Calculated properties

With HSE06 on r2SCAN geometries, we obtain for an In atom (bonded to 6 O at 2.14 to 2.37 Å) in InGaZnO4 (amorphous, quench rate = 270 K/ps) (defect-free, quenched sample 4) (remark: such values missed their lab check, which had only other elements; a learned potential made the glass) a quadrupole coupling C_Q of ¹¹⁵In of 263 MHz.